formula; symmetry; theory; result
V4O5; I4/m; r²SCAN+U; incompressibility 185 GPa
Fe9 Ge2 Zn1; No. 139; r²SCAN; heat of formation -0.01 eV atom⁻¹